First-principles data

Crystal; Space group; Case; Functional; Remark; Formation energy [eV]
La3ZnO; Imma; neutral oxygen monovacancy (V_O), 30-atom cell, chemical potentials of the pure elements; DFT (PBEsol); -; 6.7
Cu2PdSn; Pmn2_1; neutral palladium-on-tin antisite (Pd_Sn), 32-atom cell, chemical potentials of the pure elements; DFT (PBEsol); -; 0.4
Zr3TaSe8; -; neutral selenium monovacancy (V_Se) (site 3 of 4) in a sheet, 36-atom cell, chemical potentials of the pure elements; r2SCAN meta-GGA; -; 2.7
La2Rh3Zn; R-3m; neutral lanthanum-on-rhodium antisite (La_Rh), 24-atom cell, chemical potentials of the pure elements; BEEF-vdW; doubtful: it includes the strain energy of another functional's geometry; 3.6
Sn3Ge7Si2; Cm; neutral Ge vacancy (site 5 of 7), 36-atom cell, from the pure elements; SevenNet-0 (machine-learned potential); -; 0.9
KZnB3O6; P-1; neutral O vacancy (site 6 of 6), 44-atom cell, from the pure elements; DFT (PBEsol); -; 6.0
V2MoCr; P4/mmm; neutral vanadium monovacancy (v_V), 32-atom cell, chemical potentials of the pure elements; DFT (PBEsol); -; 3.7
InGa2Al4N7; R3m; neutral Al vacancy (site 3 of 4), 42-atom cell, from the pure elements; HSE06 hybrid DFT; doubtful: it includes the strain energy of another functional's geometry; 9.3
In5GaP4As2; P3m1; neutral As interstitial, 36-atom cell, from the pure elements; MS0; doubtful: it includes the strain energy of another functional's geometry; 2.2
Cs2Sn2O3; R-3m; neutral tin monovacancy (V_Sn), 28-atom cell, chemical potentials of the pure elements; r²SCAN+rVV10; -; 4.4
Sc2Co2Si; C2/m; neutral cobalt monovacancy (V_Co), 35-atom cell, chemical potentials of the pure elements; N12; doubtful: it includes the strain energy of another functional's geometry; 1.8
TaNb7As3P5; C2; neutral Nb-on-As antisite (next to 6 Nb), 32-atom cell, from the pure elements; optB88-vdW; doubtful: it includes the strain energy of another functional's geometry; 4.0
Ge10SiC; Cm; neutral germanium monovacancy (V_Ge) (site 2 of 10), 36-atom cell, chemical potentials of the pure elements; r²SCAN+SOC; doubtful: it includes the strain energy of another functional's geometry; 2.5
NbRu3Co2Al4; P4mm; neutral aluminum monovacancy (V_Al) (site 3 of 4), 40-atom cell, chemical potentials of the pure elements; PET-OMat-S (machine-learned potential); -; 4.2
GdCo4B; P6/mmm; neutral Co vacancy (6-fold site), 36-atom cell, from the pure elements; MACE-MPA-0 (machine-learned potential); -; 0.8
Ga3AlAs2Sb2; C2; neutral aluminum-on-antimony antisite (Al_Sb), 48-atom cell, chemical potentials of the pure elements; PET-OMAD-S (machine-learned potential); -; 1.8